Formula  Case  Method  Remark  Result
gaseous Mo(C2H4)(CO)3  name: tricarbonyl(ethylene)molybdenum  G0W0@ωB97X-D3(BJ)//ωB97X-D3(BJ)  not checked against measurements  binding energy of occupied level 13, counted from the highest, with levels of like energy grouped 16.6 eV; binding energy of occupied level 14, counted from the highest, with levels of like energy grouped 17.9 eV; binding energy of occupied level 15, counted from the highest, with levels of like energy grouped 18.4 eV; binding energy of occupied level 16, counted from the highest, with levels of like energy grouped 20.0 eV; binding energy of occupied level 17, counted from the highest, with levels of like energy grouped 24.8 eV; binding energy of occupied level 18, counted from the highest, with levels of like energy grouped 33.4 eV
gaseous HfCp(OMe)  name: (cyclopentadienyl)(methoxo)hafnium  G0W0@ωB97X-D3(BJ)//ωB97X-D3(BJ)  not checked against measurements; spin-contaminated  binding energy of occupied level 13, counted from the highest, with levels of like energy grouped 29.8 eV
gaseous Mo(MeCp)(CO)2  name: dicarbonyl(methylcyclopentadienyl)molybdenum  G0W0@ωB97X-D3(BJ)//ωB97X-D3(BJ)  not checked against measurements  binding energy of occupied level 13, counted from the highest, with levels of like energy grouped 14.6 eV; binding energy of occupied level 14, counted from the highest, with levels of like energy grouped 14.7 eV; binding energy of occupied level 15, counted from the highest, with levels of like energy grouped 14.9 eV; binding energy of occupied level 16, counted from the highest, with levels of like energy grouped 15.0 eV; binding energy of occupied level 17, counted from the highest, with levels of like energy grouped 17.1 eV; binding energy of occupied level 18, counted from the highest, with levels of like energy grouped 17.6 eV
gaseous Ni(OAc)  name: (acetato)nickel  G0W0@ωB97X-D3(BJ)//ωB97X-D3(BJ)  not checked against measurements  binding energy of occupied level 13, counted from the highest, with levels of like energy grouped 14.1 eV; binding energy of occupied level 14, counted from the highest, with levels of like energy grouped 15.6 eV; binding energy of occupied level 15, counted from the highest, with levels of like energy grouped 15.8 eV; binding energy of occupied level 16, counted from the highest, with levels of like energy grouped 15.9 eV; binding energy of occupied level 17, counted from the highest, with levels of like energy grouped 17.9 eV; binding energy of occupied level 18, counted from the highest, with levels of like energy grouped 23.8 eV
gaseous ScCl2(NHtBu)  name: (tert-butylamido)dichloroscandium  G0W0@ωB97X-D3(BJ)//ωB97X-D3(BJ)  not checked against measurements  binding energy of occupied level 13, counted from the highest, with levels of like energy grouped 15.6 eV; binding energy of occupied level 14, counted from the highest, with levels of like energy grouped 16.3 eV; binding energy of occupied level 15, counted from the highest, with levels of like energy grouped 18.6 eV; binding energy of occupied level 16, counted from the highest, with levels of like energy grouped 22.7 eV; binding energy of occupied level 17, counted from the highest, with levels of like energy grouped 23.8 eV; binding energy of occupied level 18, counted from the highest, with levels of like energy grouped 24.1 eV
gaseous IrI(CO)  name: carbonyliodoiridium  G0W0@ωB97X-D3(BJ)//ωB97X-D3(BJ)  not checked against measurements; a ground state's spin is unsure  binding energy of occupied level 13, counted from the highest, with levels of like energy grouped 20.5 eV; binding energy of occupied level 14, counted from the highest, with levels of like energy grouped 35.5 eV
gaseous Ni(MeCp)F  name: fluoro(methylcyclopentadienyl)nickel  G0W0@ωB97X-D3(BJ)//ωB97X-D3(BJ)  not checked against measurements  binding energy of occupied level 13, counted from the highest, with levels of like energy grouped 13.1 eV; binding energy of occupied level 14, counted from the highest, with levels of like energy grouped 13.4 eV; binding energy of occupied level 15, counted from the highest, with levels of like energy grouped 13.4 eV; binding energy of occupied level 16, counted from the highest, with levels of like energy grouped 13.7 eV; binding energy of occupied level 17, counted from the highest, with levels of like energy grouped 13.7 eV; binding energy of occupied level 18, counted from the highest, with levels of like energy grouped 14.2 eV
gaseous TiCl3(dmp)  name: trichloro(3-dimethylaminopropyl)titanium  G0W0@ωB97X-D3(BJ)//ωB97X-D3(BJ)  not checked against measurements  binding energy of occupied level 13, counted from the highest, with levels of like energy grouped 15.0 eV; binding energy of occupied level 14, counted from the highest, with levels of like energy grouped 15.9 eV; binding energy of occupied level 15, counted from the highest, with levels of like energy grouped 16.4 eV; binding energy of occupied level 16, counted from the highest, with levels of like energy grouped 17.4 eV; binding energy of occupied level 17, counted from the highest, with levels of like energy grouped 19.5 eV; binding energy of occupied level 18, counted from the highest, with levels of like energy grouped 21.0 eV
gaseous SiH(OH)2  name: hydridodihydroxosilicon  G0W0@ωB97X-D3(BJ)//ωB97X-D3(BJ)  not checked against measurements  binding energy of occupied level 13, counted from the highest, with levels of like energy grouped 31.6 eV; binding energy of occupied level 14, counted from the highest, with levels of like energy grouped 32.1 eV
gaseous Zr(MeCp)Me(OMe)  name: methoxo(methyl)(methylcyclopentadienyl)zirconium  G0W0@ωB97X-D3(BJ)//ωB97X-D3(BJ)  not checked against measurements  binding energy of occupied level 13, counted from the highest, with levels of like energy grouped 15.1 eV; binding energy of occupied level 14, counted from the highest, with levels of like energy grouped 15.2 eV; binding energy of occupied level 15, counted from the highest, with levels of like energy grouped 16.8 eV; binding energy of occupied level 16, counted from the highest, with levels of like energy grouped 17.7 eV; binding energy of occupied level 17, counted from the highest, with levels of like energy grouped 18.1 eV; binding energy of occupied level 18, counted from the highest, with levels of like energy grouped 20.6 eV
gaseous WFCl2  name: dichlorofluorotungsten  G0W0@ωB97X-D3(BJ)//ωB97X-D3(BJ)  not checked against measurements  binding energy of occupied level 13, counted from the highest, with levels of like energy grouped 25.1 eV; binding energy of occupied level 14, counted from the highest, with levels of like energy grouped 36.3 eV
gaseous InEtCl  name: chloro(ethyl)indium  G0W0@ωB97X-D3(BJ)//ωB97X-D3(BJ)  not checked against measurements  binding energy of occupied level 13, counted from the highest, with levels of like energy grouped 24.2 eV; binding energy of occupied level 14, counted from the highest, with levels of like energy grouped 24.7 eV; binding energy of occupied level 15, counted from the highest, with levels of like energy grouped 24.7 eV; binding energy of occupied level 16, counted from the highest, with levels of like energy grouped 24.8 eV
gaseous Cr(CO)4(NCMe)  name: (acetonitrile)tetracarbonylchromium  G0W0@ωB97X-D3(BJ)//ωB97X-D3(BJ)  not checked against measurements  binding energy of occupied level 13, counted from the highest, with levels of like energy grouped 17.6 eV; binding energy of occupied level 14, counted from the highest, with levels of like energy grouped 18.1 eV; binding energy of occupied level 15, counted from the highest, with levels of like energy grouped 18.4 eV; binding energy of occupied level 16, counted from the highest, with levels of like energy grouped 18.6 eV; binding energy of occupied level 17, counted from the highest, with levels of like energy grouped 25.9 eV; binding energy of occupied level 18, counted from the highest, with levels of like energy grouped 30.0 eV
gaseous GeMe(NH2)2  name: diamido(methyl)germanium  G0W0@ωB97X-D3(BJ)//ωB97X-D3(BJ)  not checked against measurements  binding energy of occupied level 13, counted from the highest, with levels of like energy grouped 22.4 eV; binding energy of occupied level 14, counted from the highest, with levels of like energy grouped 26.0 eV; binding energy of occupied level 15, counted from the highest, with levels of like energy grouped 26.5 eV